DFT results

## bilayer of GaSe-type In2SeTe (Te-In-In-Se from the bottom) on GaSe-type In2SeTe (Se-In-In-Te from the bottom) sliding from AbbA BaaB to AbbA CbbC stacking, sites lettered from the bottom, anions in capitals
optB86b-vdW results
remark: not checked against measurements; sensitive to the choice of valence shells
interlayer binding energy (in AbbA BaaB stacking): 18.95 meV/Å²
activation energy for interlayer sliding from AbbA BaaB stacking: 23.83 meV per unit cell
sliding barrier per area (out of AbbA BaaB stacking): 1.583 meV/Å²
barrier to interlayer sliding starting from AbbA CbbC stacking: 19.73 meV per unit cell
peak interlayer shear stress (out of AbbA BaaB stacking): 309 MPa

## a 6-layer stack of BN in Ab Bc Ca Ab Ca Bc stacking, sites lettered from the bottom, anions in capitals
rev-vdW-DF2 results
remark: not checked against measurements; this method probably binds layers somewhat too strongly
binding energy per pair of adjacent layers: 21.41 meV/Å²